First-principles data

* CsNaCdSe2 (space group I-4m2), on the lattice of CsNaCdS2: r2SCAN+D3(BJ) theoretical VBM–CBM gap 1.98 eV